When the Y3Au2Ge4 (010) surface (C2/m) (6.6 Å thin film) is calculated with LDA, the mean density of states in a window of roughly ±0.2 eV centred on EF is 0.633 states/eV per atom.
We ran PET-OMat-S (machine-learned potential) on Li4Al2GaBSe8 (C2) and found that its Hill-averaged shear modulus GH is 19.13 GPa, its Hill Young's modulus EH is 49.26 GPa, its highest Γ-point phonon frequency of the simulation cell is 533.5 cm-1, its Li2AlBSe4–Li2AlGaSe4 mixing energy (I-4 endmembers as reference) is 9.626 meV/atom, its Poisson's ratio (Voigt–Reuss–Hill average) is 0.288 and its longitudinal wave velocity of the polycrystalline aggregate is 4.175 km/s.